First-principles data

formula & space group & case & functional & remark & result \\
\hline
ordered Zr₀.₅Ti₀.₅Si & - & (010)-cut slab, film thickness ~14 Å, plane indexed on the ordered lattice, Ta replacing the outermost Zr atoms & GGA-PBEsol & - & work function 3.59 eV \\
beta-SiC & - & neutral C on the Si site (C_Si), supercell of 54 atoms, under silicon-rich conditions & DFT-LDA & doubtful: it includes the strain energy of another functional's geometry & formation energy 4.40 eV \\
RhAl₂ & No. 225 & Ni-for-Al substitution (Ni_Al), on 1 of 16 sublattice sites & AM05 & doubtful & substitution energy 1.44 eV \\
Ga5As2Sb3 & R3m & - & GGA-PBE & - & volume 27.5 Å³ per atom \\